| formula | symmetry | theory | result |
|---|---|---|---|
| SrFe3Cl12 | R3c | r2SCAN+U+rVV10 | average Bader charge of Sr 1.64 e; average Bader charge of Fe 1.60 e; average Bader charge of Cl -0.54 e |
| rhombohedral Ba6As3N | R-3 | r2SCAN+rVV10 | average Bader charge of Ba 1.26 e; average Bader charge of As -1.90 e; average Bader charge of N -1.88 e |